Within transition-state theory on optB88-vdW//r2SCAN+rVV10, the reaction O-H* + Ru(dmbd)(CO)3 → O-Ru(CO)3(dmbd·H)* (Ru(dmbd)(CO)3 = tricarbonyl(2,3-dimethylbutadiene)ruthenium) on β-Si3N4(0001) with mixed OH/NH termination (6.0 and 6.0 groups per nm², respectively) (A = 1.50 nm², P = 10 Pa) (remark: r2SCAN+rVV10 missed its lab check on sticking probabilities; the saddle may be that of another motion; the slab has a lower form) is found to have an Arrhenius Ea of the reaction from the adsorbed state at 250 °C of 1.18 eV, a log10 of the rate constant from the adsorbed state in s⁻¹ at 250 °C of 1.2, a base-10 logarithm of the reverse rate coefficient in s⁻¹ at 250 °C of 4.0 and a log10 of the one-way (forward) rate per site in s⁻¹ at 250 °C, with no reverse reaction of -6.3.

Within TASK, orthorhombic LuNiC2 (Amm2) (remark: not checked against measurements; the lattice has imaginary phonons at 295 K in one or more functionals) is found to have an a-axis ρ₀λ figure of merit in the constant-mean-free-path approximation of 9.94 ×10⁻¹⁶ Ω m², a (ρ₀λ)_b, constant mean free path of 34.3 ×10⁻¹⁶ Ω m², a ρλ along the c axis at constant λ of 66.9 ×10⁻¹⁶ Ω m² and an orientation-averaged ρ₀λ figure of merit in the constant-mean-free-path approximation of 20.7 ×10⁻¹⁶ Ω m².

Interstitial Ag in monoclinic HfO2 (P21/c) (charge +3) was studied in r2SCAN (remark: such values missed their lab check, which had only other elements; the frozen core may make Hf's shifts 10 to 20% too large), where its Hf 4f ΔBE (initial state, defective minus perfect crystal, 2-atom average at 2.6 Å from the defect center) equals 0.80 eV, its Hf 4f ΔBE (initial state, defective minus perfect crystal, 2-atom average at 3.0 Å from the defect center) equals 0.88 eV and its Hf 4f ΔBE (initial state, defective minus perfect crystal, 2-atom average at 3.3 Å from the defect center) equals 0.64 eV.

Within HSE06 on r2SCAN geometries, an O atom (bonded to 3 Ga; 2.97 Å from the defect) at interstitial H (charge -1; as a hydroxyl; nearest metals Ga at 2.5 Å, In at 2.5 Å, Ga at 2.6 Å, Ga at 3.0 Å and Ga at 3.0 Å) in amorphous indium gallium zinc oxide with an atomic ratio of In:Ga:Zn = 2:3:1 (remark: such values missed their lab check; a learned potential made the glass; it may ionize in a larger cell; metals trap two of the electrons, and in HSE06 such forms are almost never as stable as charge +1) is found to have a ¹⁷O quadrupolar coupling constant C_Q of 6.28 MHz.

Within ωB97M-V/SMD//B3LYP-D4, the aqueous cleavage of the Hf-N bond of Hf(NH2)3-NHHf(NH2)3 (a cluster model of a nitrogen-rich nitride of Hf) by OH⁻ (hydrolysis reaction, 3 additional explicit waters, etchant concentration 1 mol/L) (remark: this method missed its lab check; includes the metal's uptake of water; the metal may hold too few waters; forms with a further bridge, which can be much lower, were left out) is found to have an electronic energy of the pre-reaction complex with respect to the separated reactants of -389.4 kJ mol⁻¹, a ΔE‡ for Hf–N cleavage relative to separated reactants of -338.4 kJ mol⁻¹ and a ΔE_elec of the product complex vs. separated reactants of -405.5 kJ mol⁻¹.

An In atom (neighbours O at 2.12, 2.14, 2.15, 2.22 and 2.34 Å; H at 1.80 Å; nearest metal Zn at 3.10 Å; 1.8 Å from the defect) at interstitial H (charge -1; as H on metal; nearest metals In at 1.8 Å, In at 2.2 Å, Ga at 2.9 Å, In at 3.0 Å and Zn at 3.7 Å) in amorphous indium gallium zinc oxide with an atomic ratio of In:Ga:Zn = 3:1:1 was studied in r2SCAN (remark: such values missed their lab check, which had only other elements; a learned potential made the glass; usually not the lowest form at this charge; includes a lasting rearrangement of the glass), where its nuclear quadrupole interaction constant C_Q(¹¹⁵In) equals -245 MHz and its EFG tensor asymmetry equals 0.48.

Mo_i in zinc-blende boron phosphide (Δμi = 0 for all elements, relative to the elemental phases) was studied in rev-vdW-DF2 with HSE06 band edges (remark: a lower state may be missing; not checked against measurements), where its ΔHf (EF = E_VBM + Eg/2) equals 5.91 eV and its most stable charge state with the Fermi level at midgap equals 0.00 e.

the reaction Ru(acac)* + H* → Ru* + Hacac* on Al-terminated RuAl(100) (Hacac: acetylacetone (enol), acac: acetylacetonate) was studied in harmonic transition-state theory on optB88-vdW//rev-vdW-DF2 (remark: the same calculation in rev-vdW-DF2 missed its lab check on barriers; the barrier may be far too high, as the path may not begin at the reactant's lowest pose; only an estimate, as no saddle converged), where its log10(kf/s⁻¹) at 200 °C, per site at unit coverages equals -6.6, its log10(kf/s⁻¹) at 300 °C, per site at unit coverages equals -3.0, its log10(kf/s⁻¹) at 400 °C, per site at unit coverages equals -0.5 and its base-10 logarithm of the per-site reverse rate constant in s⁻¹ at 300 °C and unit coverages equals 3.4.

hexagonal LaGaBi2 (P6/mmm) (crystal structure from r2SCAN) was studied in PBEsol (remark: without dispersion, so weakly bound layers or chains may lie too far apart), where its a-axis ρ₀λ figure of merit in the constant-mean-free-path approximation equals 47.8 ×10⁻¹⁶ Ω m², its ρλ along the c axis at constant λ equals 19.4 ×10⁻¹⁶ Ω m² and its ρλ product (constant mean free path, from the direction-averaged conductivity) equals 32.1 ×10⁻¹⁶ Ω m².

O adsorbed on clean Rh(100), coverage 10.5 nm⁻² (A = 1.15 nm² per surface cell) was studied in rev-vdW-DF2//r2SCAN+rVV10 (remark: a rebuilt layer, which a real surface needn't reach; r2SCAN+rVV10 missed its lab check on level shifts), where its surface work function equals 6.28 eV and its ΔWF vs. unmodified surface equals 0.91 eV.

An In atom (with a share of the trapped electrons; neighbours O at 2.20, 2.24, 2.24, 2.32 and 2.39 Å; nearest metal Zn at 2.87 Å; 1.86 Å from the defect) at an O vacancy (charge 0; the missing O was bonded to 2 In, 1 Ga and 1 Zn; nearest metals Zn at 1.5 Å, In at 1.9 Å, Ga at 2.5 Å, In at 2.6 Å and Zn at 3.1 Å) in amorphous indium gallium zinc oxide with an atomic ratio of In:Ga:Zn = 2:1:2 was studied in LAK ΔSCF on r2SCAN geometries (remark: not checked against measurements; a learned potential made the glass), where its In 3d core-level shift (CLS) from the mean In binding energy in the pristine film equals -0.12 eV.

Within r2SCAN+rVV10, wurtzite Al0.75Sc0.25N with Gd on 2.08% of the cation sites (stress-free, one quasi-random Al35Sc12GdN48 cell, single domain) (remark: not checked against measurements) is found to have a stiffness coefficient C11 of 322 GPa, a stiffness coefficient C12 of 147 GPa, a stiffness coefficient C13 of 129 GPa, a stiffness coefficient C33 of 248 GPa and a stiffness coefficient C44 of 101 GPa.

Within dielectric-dependent range-separated hybrid r2SCAN, Na adsorbed on free-standing monolayer 1T-PtSe2 (remark: depends on the cell's size; such values missed their lab check) is found to have a donor level (0/+) above Ev of 1.66 eV, a donor level (0/+) below Ec of 0.82 eV and an absolute (+1/0) transition level (vacuum level = 0) of -4.79 eV.

Within transition-state theory on optB88-vdW//r2SCAN+rVV10, the reaction SiH2I2 → SiH2I* + I* at a full inhibitor layer of (dimethylamino)trimethylsilane (bound by SiMe3(NMe2) → SiC5H14N* + ½ H2; 2.0 per nm²) on clean W(110) surface (A = 1.48 nm², P = 10 Pa) (remark: not checked against measurements; from a constrained structure, not a true saddle; the inhibitors move aside, over an unknown barrier; the top may be a constrained point on the way into the layer; with estimated vibrations) is found to have a log10 of the rate constant from the adsorbed state in s⁻¹ at 400 °C of 6.3.

Within rev-vdW-DF2, the reaction SiC* → C* + Si* on Co/Si-terminated CoSi(100) (remark: not checked against measurements; the surface itself rearranges) is found to have an energy change of the surface reaction, each species adsorbed on its own of 0.63 eV.

The ⟨100⟩ edge dislocation in Ta (Im-3m) (Burgers vector ⟨100⟩, line along ⟨011⟩, glide plane (011), dipole array with cores 23 Å apart) was studied in PBEsol (remark: not checked against measurements), where its Ec at r0 = b equals 0.635 eV/Å, its dislocation line energy (core + elastic) equals 1.537 eV/Å, its pre-logarithmic factor of the dislocation elastic energy equals 0.551 eV/Å and its dislocation excess volume per unit length equals 2.4 Å³/Å.

the gas-phase complex formed between MoF6 and HN(CH3)2 before protolysis releases HF and leaves Mo(N(CH3)2)F5 (total electron spin 0) was studied in PW6B95-D3(BJ)//ωB97X-D3(BJ) (remark: not checked against measurements), where its enthalpy minus the summed enthalpies of the isolated reactants, all at 298 K equals -78.4 kJ mol⁻¹.

the reaction Cu(dmap)2* → Cu(CH3N(CH3)CH2C(CH3)O)(dmap)* + H* on Al-terminated θ-CuAl2(001) precovered with 3.8 CH3 per nm² (1.83 nm² cell, dmap: 1-dimethylamino-2-propoxide) was studied in harmonic transition-state theory on rev-vdW-DF2 (remark: this method missed its lab check on clean surfaces' barriers; the barrier may be too high, as the path starts above the reactants' lowest state; the surface itself rearranges; the layer rearranges into a higher form than its reference, and a lower one may exist; the search may have missed a lower arrangement of the layer; may be too fast, as any rise to the separated fragments isn't counted), where its log10 of the reactive sticking coefficient at 300 °C, neglecting site blocking by the layer equals 0.0.

Within r2SCAN, Co migration by the vacancy mechanism in Ru (P63/mmc) (on Ru's site, paired with a vacancy of Ru) (remark: not checked against measurements) is found to have an Em (3D) of 2.01 eV, a highest transition-state energy among the impurity hops, referenced to the ground-state impurity–vacancy complex of 1.40 eV and a solute–vacancy binding energy (positive = attractive) of 0.11 eV.

gaseous SnFCl⁺ (doublet, cation of: chlorofluorotin) was studied in ωB97X-D3(BJ), where its Hirshfeld charge of the tin atom equals 1.09 e, its Hirshfeld charge of the fluorine atom equals -0.18 e, its Hirshfeld charge of the chlorine atom equals 0.09 e, its Hirshfeld Nα − Nβ for the Sn atom equals 0.55, its Hirshfeld Nα − Nβ for the F atom equals 0.15 and its Hirshfeld Nα − Nβ for the Cl atom equals 0.30.

EtOH adsorbed on fluorinated wurtzite ZnO(10-10), with 11.9 F per nm² (molecular adsorbate, areal density 0.75 nm⁻²) was studied in ωB97M-V//r2SCAN+rVV10 (remark: not checked against measurements; the surface is metastable, as it has a lower form), where its adsorption energy, defined as E(adsorbate/surface) − E(surface) − E(free adsorbate) equals -1.03 eV.

Within r2SCAN-D4//ωB97X-D3(BJ), the gas-phase dissociation SnH3(NHMe) → SnH2(NHMe) + H (remark: not checked against measurements) is found to have a dissociation energy at 0 K of 2.86 eV.

atomic H adsorbed on Si(100)-(2×1), with one F on each dimer atom (adsorbate loading of 0.85 per nm²) was studied in r2SCAN+rVV10 (remark: not checked against measurements; a bond of the surface opens), where its adsorption energy, defined as E(adsorbate/surface) − E(surface) − E(free adsorbate) equals -1.46 eV and its E_ads (vs. ½ H2) equals 0.87 eV.

HfCl4 adsorbed on a full inhibitor layer of ethanol (bound by EtOH → C2H5O* + ½ H2; 4.2 per nm²), less one molecule per cell, on bare Pt(111) (1.67 nm² cell, gas at 10 Pa) was studied in transition-state theory on rev-vdW-DF2//r2SCAN+rVV10 (remark: not checked against measurements; with estimated vibrations), where its log10 θeq of the intact molecule at 250 °C, neglecting reactions equals -0.2.

the reaction Ni(CH3CH(CH3)NC(CH3)NC(CH3)CH3)(iPr-amd)* → Ni(iPr-amd)* + CH3CH(CH3)NC(CH3)NC(CH3)CH3* on Ni-terminated δ-Ni2Si(100) (axes b < a < c) (iPr-amd: N,N'-diisopropylacetamidinate) was studied in harmonic transition-state theory on optB88-vdW//rev-vdW-DF2 (remark: the same calculation in rev-vdW-DF2 missed its lab check on barriers), where its log10(kf/s⁻¹) at 200 °C equals 10.9, its log10(kf/s⁻¹) at 300 °C equals 11.3, its log10(kf/s⁻¹) at 400 °C equals 11.5 and its base-10 logarithm of the per-site reverse rate constant in s⁻¹ at 300 °C and unit coverages equals 2.8.

Within rev-vdW-DF2//r2SCAN+rVV10, the reaction Ru(tmm)(CO)3 → C7H5O3Ru* + H* (by C-H scission; Ru(tmm)(CO)3 = tricarbonyl(trimethylenemethane)ruthenium) at a full inhibitor layer of aniline (bound by aniline → C6H6N* + ½ H2; 2.0 per nm²), less one molecule per cell, on bare Co(0001) (1.47 nm² cell) (remark: not checked against measurements; other bonds change too; the inhibitors move aside, over an unknown barrier; the top may be a constrained point on the way into the layer) is found to have an ETS − E(separated reactants) of 0.04 eV and an inhibitor-induced shift in transition-state energy (inhibited minus uninhibited surface, each at its best site) of 2.23 eV.

Within ωB97M-V/SMD//B3LYP-D4 with 12 explicit outer waters plus a DLPNO-CCSD(T) correction found without them, the aqueous-phase deprotonation reaction [Al(HSO4)(H2O)5]²⁺ → [Al(SO4)(H2O)5]⁺ + H⁺ (ligand, in any protonation state: sulfate) (remark: the same calculation in ωB97M-V/SMD missed its lab check; the method's mean absolute error on like measurements is 1.9 log units; a species often fell apart among outer waters) is found to have a pK_a at 25 °C of -2.8.

gas-phase ligand exchange between MoI4 and AlH(CH3)2 to form MoHI3 and Al(CH3)2I was studied in r2SCAN-D4//ωB97X-D3(BJ) (remark: not checked against measurements), where its ΔH_rxn at 298 K equals -28.9 kJ mol⁻¹.

the polar Pca2₁ phase of HfO2 with 3.12 cat.% Cd and compensating vacancies on 1.56% of O sites (stress-free, one Hf31CdO63 SQS, homogeneous ferroelectric reversal, oxygen shifting across the cation planes via the Pbcm phase) was studied in HSE06 on r2SCAN+rVV10 geometries, where its calculated VBM–CBM gap (at the transition state) equals 4.34 eV.

Within optB88-vdW//rev-vdW-DF2, the reaction Ti(CH3NCH2)(N(CH3)2)3* → Ti(N(CH3)2)3* + CH3NCH2* on Si-terminated C49-TiSi2(021) (axes a < c < b) (remark: the same calculation in rev-vdW-DF2 missed its lab check; the saddle has no imaginary mode on a rigid slab; the barrier may be too low, as DFT didn't follow the whole path) is found to have an activation barrier relative to the adsorbed reactant of 1.24 eV.

the gas-phase reaction ScBr3 + NH3 → ScBr2(NH2) + HBr was studied in CCSD(T)//PBE0-D3(BJ) (remark: not checked against measurements), where its enthalpy of reaction at 298 K equals 88.0 kJ mol⁻¹.

Within r2SCAN+rVV10//rev-vdW-DF2, the CH3OH adsorbate on the Ni/Si-terminated NiSi(111) facet (remark: the same calculation in rev-vdW-DF2 missed its lab check) is found to have an energy of adsorption (negative = exothermic) of -1.04 eV and a formation energy referenced to gas-phase CH4, H2O and H2 of 0.24 eV.